Formula & Space group & Case & Theory & Result \\
\hline
InGaSe$_3$ & Cc & - & MGGAC & harmonic average of the effective mass of holes over crystal directions 0.526 m0 \\
SbSeCl & R$\bar{3}$m & 2D sheet, 1 layer & TASK & harmonic average of the effective mass of holes over crystal directions 1.078 m0 \\
Cu$_4$CaCdSi$_2$Te$_8$ & Amm2 & - & DFT-HSE06 & harmonic average of the effective mass of holes over crystal directions 0.294 m0; enthalpy of mixing ΔH$_{mix}$ from the I$\bar{4}$2m end members Cu$_2$CaSiTe$_4$ and Cu$_2$CdSiTe$_4$ 9.885 meV/atom \\
In$_6$P$_5$As & C2 & - & DFT-r2SCAN & harmonic average of the effective mass of holes over crystal directions 0.144 m0 \\